* Cu1 Ga2 Li1 O4 (space group Pc, no. 7): HSE06 computed smallest direct band-gap energy E<sub>g</sub>,dir 1.73 eV, bandgap calculated with spin–orbit coupling (SOC) 1.59 eV, density ρ 5.00 g/cc, E<sub>hull</sub> (compound itself excluded from the hull) 66 meV/atom